1. hexagonal La3RhPd2In3 (space group P-62m, no. 189): r2SCAN distance between the nearest rhodium and indium atoms 2.80 Å, distance between the nearest palladium and indium atoms 2.99 Å, distance between the nearest lanthanum and palladium atoms 3.14 Å
2. orthorhombic SrHfTe3 (space group Pnma, no. 62): r²SCAN+rVV10 distance between the nearest hafnium and tellurium atoms 2.80 Å, distance between the nearest strontium and tellurium atoms 3.40 Å
3. C7H5CuN3O2 (space group Pnma): r²SCAN+rVV10 distance between the nearest carbon and hydrogen atoms 1.08 Å, nearest-neighbour N–N distance 1.14 Å, distance between the nearest carbon and oxygen atoms 1.26 Å, nearest-neighbour C–C distance 1.39 Å, distance between the nearest copper and oxygen atoms 1.92 Å
4. Sc2ZnP (space group Amm2): r2SCAN distance between the nearest zinc and phosphorus atoms 2.47 Å, distance between the nearest scandium and phosphorus atoms 2.73 Å
5. monoclinic Rb2SrZrSe4 (space group P2/m, no. 10): r²SCAN+rVV10 distance between the nearest zirconium and selenium atoms 2.69 Å, distance between the nearest strontium and selenium atoms 3.03 Å, distance between the nearest rubidium and selenium atoms 3.30 Å
6. cubic Ni3CoS4 (space group P-43m, no. 215): r2SCAN distance between the nearest cobalt and sulfur atoms 2.18 Å, distance between the nearest nickel and sulfur atoms 2.20 Å
7. tetragonal Ga2GeSe (space group I-42d, no. 122): r2SCAN distance between the nearest gallium and germanium atoms 2.42 Å, distance between the nearest gallium and selenium atoms 2.56 Å
8. orthorhombic Ta2Ru3Pt3 (space group Pmmm, no. 47): r2SCAN distance between the nearest tantalum and ruthenium atoms 2.70 Å, distance between the nearest ruthenium and platinum atoms 2.73 Å, nearest-neighbour Pt–Pt distance 2.74 Å